* alpha-quartz SiO2 [P3221], B on Si's site next to interstitial K, in its lowest form at each charge: DD-r2SCAN (remark: the supercell may bias an open shell's anisotropy; not checked against measurements) lowest eigenvalue of the elastic dipole tensor in charge state +1, with the Fermi level at the VBM (positive for lattice expansion) -2.8 eV, second-largest principal value of the elastic dipole tensor Pij at q = +1 with the Fermi level at the valence band edge (positive sign for expansion) 11.3 eV, most positive principal value of the elastic dipole tensor for charge state +1, Fermi level pinned at the VBM (positive for an expansive defect) 16.3 eV
* amorphous 5:1:6 indium-gallium-zinc oxide, Zn atom (neighbours O at 1.94, 2.00 and 2.01 Å; H at 1.66 Å; nearest metal Zn at 2.95 Å; 1.66 Å from the defect) at interstitial H (charge -1; as H on metal; nearest metals Zn at 1.7 Å, Zn at 1.8 Å, Zn at 2.9 Å, Zn at 2.9 Å and In at 3.1 Å): r2SCAN ΔSCF (remark: not checked against measurements; a learned potential made the glass; usually not the lowest form at this charge; without the cell's charged background, about 0.2 eV higher per unit of positive charge) Zn 2p core-level binding energy shift relative to the Zn average in the defect-free film -0.03 eV
* aluminum nitride (AlN), Be-C pair (BeAl–CN), minimum-energy configuration at every charge state: DD-r2SCAN (remark: not checked against measurements) lowest principal elastic dipole moment at charge 0 (positive sign: defect expands the lattice) 0.8 eV, intermediate eigenvalue of the elastic dipole tensor in charge state 0 (positive for lattice expansion) 1.3 eV, P1 in the 0 charge state (elastic dipole principal values ordered P1 ≥ P2 ≥ P3, positive for dilatation of the crystal) 2.8 eV
* cubic silicon (Si) [No. 227], Pd_i at the undissociated 60° dislocation core, Burgers vector 1/2⟨110⟩, line along ⟨110⟩, glide plane (111), core structure: glide set, with a 5/7 ring and its core atoms paired along the line, one defect per 15.4 Å of line: r²SCAN (remark: this method missed its lab check; the clean dislocation would itself be charged) binding energy to the dislocation in charge state 0 (positive = attractive) 0.98 eV
* aqueous species Fe(C10H12N2O8)(OH)²⁻, distorted pentagonal bipyramidal, sextet, ligand bound by 2 amine N and 4 carboxyl O; ligand, in any protonation state: ethylenediaminetetraacetate: B3LYP-D4/C-PCM with no outer waters length of the shortest bond between Fe and a carboxyl O of the ligand 2.009 Å, longest Fe–O(carboxyl) bond length 2.223 Å, Fe–N(amine) bond length 2.441 Å, r(Fe-OH) 1.952 Å
* intermediate complex on the reactant side of the transition state for the gas-phase insertion ReCl5 + SiF2 → Re(SiClF2)Cl4, spin triplet: PBE0-D3(BJ)//ωB97X-D3(BJ) (remark: not checked against measurements; strong spin-orbit coupling is left out) 298 K enthalpy referenced to the isolated reactants -23.1 kJ/mol
* bare wurtzite ZnO(10-10), C atom (in C9H24HfN3; bonded to 3 H and N; one of 3 alike) of the adsorbed product of the step Hf(NEtMe)4 → Hf(NEtMe)3* + NEtMe*, coverage 0.75 per nm²: r2SCAN ΔSCF on r2SCAN+rVV10 geometries (remark: not checked against measurements; the product may have lower forms) C 1s core-level shift (CLS) vs. C bonded to 3 H and N in gas-phase TEMAH, averaged over 4 such atoms -0.02 eV, initial-state component of the C 1s core-level shift (CLS) with respect to C bonded to 3 H and N in the free Hf(NEtMe)4 molecule, averaged over the 4 such atoms 1.12 eV, screening contribution to the C 1s CLS relative to gas-phase TEMAHf (C bonded to 3 H and N, averaged over 4 such atoms) -1.14 eV
* bare alpha-Al2O3 (0001), N atom (bonded to 2 C and Ta, and to Al of the surface; N-C 1.48 to 1.49 Å, N-Ta 2.44 Å, N-surface Al 1.94 Å) of intact adsorbed Ta(NMe2)5, adsorbed at a surface density of 0.73 × 10¹⁴ per cm²: PBEsol ΔSCF on r2SCAN+rVV10 geometries (remark: not checked against measurements; partly dissociated, with a bond stretched by over 18%; at best metastable, as a reacted form is lower) N 1s core-level shift vs. N bonded to 2 C and Ta in gas-phase Ta(NMe2)5, averaged over 5 such atoms 0.54 eV
* rutile titanium dioxide, Mn substitutional on Ti (MnTi), charge -2, spin 5/2, about D2h symmetry, nucleus: Ti with 6 O at 1.87 to 1.99 Å, 3.56 Å from the atom with the most spin, mean of 4 alike: PBEsol on HSE06 geometries local spin population from Voronoi analysis 0.053 electrons
* C [Fd-3m], Ni on C's site, charge 0, spin 1, about C3v symmetry, nucleus: Ni with 4 C at 1.76 to 1.77 Å, part of the defect and with the most spin: HSE (remark: transition-metal guests' couplings missed their lab check; much of the isotropic part may be the PAW potential's error; the orbital term is left out, and may be large) ⁶¹Ni principal hyperfine coupling constant of smallest magnitude -21.6 MHz, ⁶¹Ni principal hyperfine coupling constant of intermediate magnitude -21.6 MHz, ⁶¹Ni A-tensor principal value of greatest magnitude 103 MHz, core-electron contribution to the isotropic hyperfine constant A_iso of nickel-61 23.5 MHz
* a 5-layer stack of MoS2 in AbA CaC BcB AbA BaB stacking, sites lettered from the bottom, anions in capitals: optB86b-vdW (remark: not checked against measurements; this method probably binds layers somewhat too strongly) Eb per interface 25.26 meV Å⁻²
* the aqueous cleavage of the In-As bond of InCl2(H2O)-AsH2 (a cluster model of InAs) by H3PO4, 3 further explicit waters, etchant at 1 mol/L, a path on which the metal first binds the new group: PBE0-D3(BJ)/SMD//B3LYP-D4 (remark: this method missed its lab check; includes the metal's uptake of water; the metal may hold too few waters) relative Gibbs energy of the post-reaction complex (25 °C, separated reactants as zero) 22.7 kJ/mol